Calculated properties

PBEsol+DMFT predicts that LiScNiSi (F-43m) (-1.2% (001) biaxial strain) has a largest lasting magnetic moment of any d shell in the paramagnetic regime of 0.000 Bohr magnetons and a largest instantaneous d-electron local moment of 0.997 Bohr magnetons. Measurements on unstrained GeO2 (rutile, P42/mnm) find a band gap of 4.68 eV. r²SCAN gives rutile GeO2 (P42/mnm) (-1% [001] uniaxial strain) a computed minimum vertical band gap of 2.516 eV. PBEsol gives Ta2W2Ti (I4mm) a formation energy of -0.02 eV atom⁻¹. r²SCAN predicts that YMo2Al4 (I4/mmm) has an intrinsic resistivity at 300 K of 23.3 uOhm cm. r²SCAN predicts that CuGePSe (R3m) has a lattice parameter a of 3.847 Å, a cell parameter along the c axis of 19.05 Å, a D_calc of 5.022 g cm⁻³ and an average nearest-neighbour interatomic distance of 2.279 Å. PET-OMat-S+D3(BJ) (machine-learned potential) gives MgZnGeS4 (I-4) a formation energy of -0.85 eV atom⁻¹. PBEsol gives D03 Fe3Al (+2% (001) biaxial strain) a mean atomic volume of 11.5 Å^3/atom. SevenNet-0 (machine-learned potential) gives La4N3 (I4/mmm) a formation energy of -1.17 eV atom⁻¹. rVV10 gives PdS2Cl2 (C2/m) a mean atomic volume of 21.3 Å^3/atom. N12 predicts that Na2HgTe2 (I4/mmm) has a computed E_gap of 0.81 eV. PBEsol predicts that NiCu (Pmmn) has a total magnetic moment per atom of 0.11 μB per atom. HSE06 predicts that TiW2Sb (P42/mmc) has a formation energy of 0.02 eV atom⁻¹. PBEsol predicts that MgV4GaC2 (P-6m2) has an intrinsic resistivity at 300 K of 34.7 uOhm cm. TASK gives Al4As3Sb (Pmm2) (pressure: 4.5 GPa) a computed E_gap of 1.59 eV. r²SCAN predicts that Ti3Zn2Ga (P4/mmm) (+1.5% (001) biaxial strain) has a wavenumber of the lowest-lying optical phonon at the Brillouin zone centre (negative if imaginary) of 108.8 cm^-1. rVV10 predicts that Zr3S2Se4 (P3m1) has a mean atomic volume of 25.0 Å^3/atom.